We ran r²SCAN on an O atom (bonded to 2 In, 1 Ga and 1 Zn; 3.41 Å from the defect) at interstitial H (charge +1; as a hydroxyl; nearest metals In at 2.4 Å, In at 2.6 Å, Zn at 2.8 Å, Zn at 2.8 Å and Ga at 2.8 Å) in InGaZnO4 (amorphous, quench rate = 270 K/ps) (remark: such values missed their lab check; a learned potential made the glass) and found that its C_Q(¹⁷O) is 3.13 MHz and its quadrupolar asymmetry parameter ηQ is 0.88.